compound & symmetry & theory & me* [m_0] \\
\hline
copper magnesium oxide Cu2MgO4 & I41/a, no. 88 & r2SCAN meta-GGA & 1.90 \\
Na3HBrCl & P21/m & r2SCAN+rVV10 & 0.93 \\
rubidium lanthanum cerium telluride Rb3La2CeTe6 & C2/m, no. 12 & r2SCAN+rVV10 & 20.00 \\
Ba4PtRe2O12 & C2/m & r2SCAN meta-GGA & 1.50 \\
Ag2CdZn3Ga2S8 & P1 & r2SCAN meta-GGA & 0.20 \\
MnFe2Sb2(PO4)6 & R-3, no. 148 & r2SCAN+U & 28.00 \\
indium rhodium fluoride InRhF6 & R-3, no. 148 & r2SCAN meta-GGA & 2.20 \\
potassium mercury aluminum fluoride KHgAlF6 & P-31c, no. 163 & r2SCAN meta-GGA & 0.87 \\
La3NiSiS7 & P1, no. 1 & r2SCAN meta-GGA & 19.00 \\
NaTl2TiBr6 & P-1 & r2SCAN+U+rVV10 & 4.20 \\
rubidium lanthanum scandium selenide Rb3LaSc2Se6 & C2/m, no. 12 & r2SCAN+rVV10 & 0.77 \\
MnSn2(BO3)2 & C2/m & r2SCAN+U+rVV10 & 0.48 \\
Bi4GeS7 & P-3m1 & r2SCAN+rVV10 & 0.27 \\
rubidium yttrium plutonium selenide Rb2YPuSe4 & P2/m, no. 10 & r2SCAN+rVV10 & 10.00 \\
Ba2La3Ti3NbO15 & P3c1, no. 158 & r2SCAN meta-GGA & 3.60 \\
manganese oxide MnO2 & I4/m, no. 87 & r2SCAN+U & 2.10 \\